First-principles data

| formula | space group | case | method | remark | result |
|---|---|---|---|---|---|
| ZnInAlS4 | I-4 | +1.5% biaxial strain in the (100) plane | PBEsol | - | static dielectric constant 9.0 |
| HfW2MoSi4 | Pm | - | LDA | doubtful: it includes the strain energy of another functional's geometry | formation energy -0.33 eV per atom |
| ordered FeCo2Al0.5Ga0.5C | I4/mmm | - | PBEsol+SOC | - | net magnetic moment 0.21 μB per atom |
| W3Te4 | P63/m | +3% uniaxial strain along [1-100] | r2SCAN | - | volume 24.8 Å³ per atom |